First-principles data

With PBEsol+D3(BJ), we obtain for C3H5N5 (P21/c) (at 4 GPa) a calculated bandgap energy of 3.25 eV.
With r²SCAN+rVV10, we obtain for Co1 Ru7 (P-6m2) a near-Fermi-level density of states (DOS, window half-width ≈ 0.2 eV) of 0.840 states/eV per atom, a spin polarisation of the electronic states near the Fermi level of -4.82 % and a largest on-site spin moment of 1.765 Bohr magnetons.
With SevenNet-l3i5 (machine-learned potential), we obtain for MnCu5Sb (P4/mmm) (remark: without LO-TO splitting) a highest optical phonon frequency at Γ of 255 cm⁻¹.
With HSE06, we obtain for Gd2CrO6 (I-42m) a calculated bandgap energy of 3.47 eV.